Calculated properties

Task: estimate the r²SCAN result for Ge migration by the vacancy mechanism in TiSi in Pnma (on Si's site, paired with a vacancy of Si, axes b < c < a) (remark: not checked against measurements).
Answer: impurity–vacancy binding energy (positive if attractive) 0.26 eV

Q: What does r²SCAN give for iridium diffusing by the vacancy mechanism in trigonal Ta2N in P-31m, trigonal (substitutional on the Ta site, paired with V_Ta) (remark: not checked against measurements)?
A: The impurity–vacancy binding energy (positive if attractive) is 0.33 eV.